Calculated properties

am-In$_{2}$O$_{3}$, O atom (neighbours In at 2.08 Å (which has 5 O), In at 2.13 Å (5 O), In at 2.38 Å (6 O), In at 2.64 Å (6 O); 3.89 Å from the defect) at an O vacancy (charge 0; the missing O was bonded to 4 In; nearest metals In at 1.8 Å, In at 2.2 Å, In at 2.9 Å, In at 3.0 Å and In at 3.1 Å) / r²SCAN with half a core hole (remark: such values missed their lab check; a learned potential made the glass; it may ionize in a larger cell; includes a lasting rearrangement of the glass) / change in oxygen K-edge X-ray absorption onset energy from that of the same atom without the defect: 0.20 eV / O K-edge NEXAFS centroid shift referenced to the same atom without the defect: -0.06 eV
Ga$_{2}$O$_{3}$ in non-crystalline form, reaction Ga-O + H2O → Ga-OH + H-O of one molecule with one Ga-O bond, one typical bond, r = 1.84 Å, θ(Ga–O–Ga) = 99°/129° to it, nearest neighbors of attacked Ga: 5 O, of leaving O: 3 Ga / rev-vdW-DF2 on r²SCAN+rVV10 geometries (remark: the same calculation in r2SCAN+rVV10 missed its lab check on reaction energies; a learned potential made the glass; other bonds change too; the search is unsure in glasses with a metal; the attacked bond doesn't fully break) / reaction energy relative to the gas-phase molecule and the pristine glass (negative = exothermic): -0.17 eV
baddeleyite-type HfO$_{2}$, H-vacancy pair (H$_\text{i}$–V$_\text{O}$), charge -2, at a 4-fold site of O, C1 symmetry, local vibrational mode: the 3rd highest of 3 / HSE06 at r²SCAN's lattice (remark: may lie within the host's longitudinal optical band) / ν$_{harm}$: 898 cm-1
free pair of neutral argon and tin atoms, lowest-energy state found, with respect to the isolated atoms / scalar-relativistic ωB97M-V (remark: not checked against measurements) / energy relative to the separated atoms at R = 0.6 Å: 960.5 eV / energy relative to the separated atoms at R = 0.7 Å: 569.6 eV / energy relative to the separated atoms at R = 0.8 Å: 349.3 eV / energy relative to the separated atoms at R = 0.9 Å: 225.2 eV / energy relative to the separated atoms at R = 1 Å: 151.2 eV / energy relative to the separated atoms at R = 1.1 Å: 103.9 eV